{"compound": "film of Na2O(111) [Fm-3m] on Cs2PtC2(10-10) [P-3m1]", "method": "r2SCAN+rVV10", "interfacial work of separation [J/m^2]": 0.253, "minimum atom–atom distance between film and substrate [Å]": 2.67, "dipole-induced potential shift at the interface [eV]": 0.947}
{"compound": "Ni(001) on top of Ta-ended tungsten carbide-type TaN(10−11)", "method": "r2SCAN+rVV10", "interfacial work of separation [J/m^2]": 4.72, "work of adhesion (lesser of the work of separation and twice the metal surface energy) [J/m^2]": 4.72, "contact angle (CA) [degrees]": 51.8, "interlayer distance at the interface [Å]": 2.01}
{"compound": "film of Ho(0001) [P63/mmc] on SrS(100) [Fm-3m]", "method": "r2SCAN+rVV10", "remark": "this method failed a lab check: work of separation", "interfacial work of separation [J/m^2]": 1.06}
{"compound": "P21212 Pd7Se4(100) on Fm-3m ZrN(100)", "method": "r2SCAN+rVV10", "interfacial work of separation [J/m^2]": 2.34, "minimum atom–atom distance between film and substrate [Å]": 2.03, "work function difference (Pd7Se4 minus ZrN) [eV]": 2.87}
{"compound": "Pm-3m BaSnO3(110) on Pnma CaSnO3(001)", "method": "r2SCAN+rVV10", "interfacial work of separation [J/m^2]": 3.15, "minimum atom–atom distance between film and substrate [Å]": 2.05, "dipole-induced potential shift at the interface [eV]": 0.207}
{"compound": "R-3m NaHF2(01-12) on Ia-3 Sc2O3(100), fit 2", "method": "r2SCAN+rVV10", "interfacial work of separation [J/m^2]": 1.26, "minimum atom–atom distance between film and substrate [Å]": 0.982, "dipole-induced potential shift at the interface [eV]": 0.237}
{"compound": "film of NiSi2(110) [Fm-3m] on BN(110) [F-43m]", "method": "r2SCAN+rVV10", "remark": "this method failed a lab check: work of separation", "interfacial work of separation [J/m^2]": 0.848}
{"compound": "film of GaN(10-10) [P63mc] on MgGeN2(100) [Pna21], lattice match 2", "method": "r2SCAN+rVV10", "interfacial work of separation [J/m^2]": 3.80, "minimum atom–atom distance between film and substrate [Å]": 1.90, "dipole-induced potential shift at the interface [eV]": 0.605}
{"compound": "film of Mg2Si(110) [Fm-3m] on MgO(100) [Fm-3m]", "method": "r2SCAN+rVV10", "interfacial work of separation [J/m^2]": 0.491, "minimum atom–atom distance between film and substrate [Å]": 2.10, "dipole-induced potential shift at the interface [eV]": 1.26}
{"compound": "film of PbI2(0001) [P63mc] [4H polytype] on ZrGeTe4(010) [Cmc21]", "method": "r2SCAN+rVV10", "interfacial work of separation [J/m^2]": 0.155, "minimum atom–atom distance between film and substrate [Å]": 3.77, "dipole-induced potential shift at the interface [eV]": -0.0223}
{"compound": "film of HfSiO4(100) [I41/amd] on Ba4Ta2O9(10-12) [P63/m]", "method": "r2SCAN+rVV10", "interfacial work of separation [J/m^2]": 1.00, "minimum atom–atom distance between film and substrate [Å]": 2.06, "dipole-induced potential shift at the interface [eV]": 2.51}
{"compound": "film of ZnSe(110) [F-43m] on KNbO3(100) [Amm2], lattice match 4", "method": "r2SCAN+rVV10", "interfacial work of separation [J/m^2]": 0.431, "minimum atom–atom distance between film and substrate [Å]": 2.03, "dipole-induced potential shift at the interface [eV]": 2.89}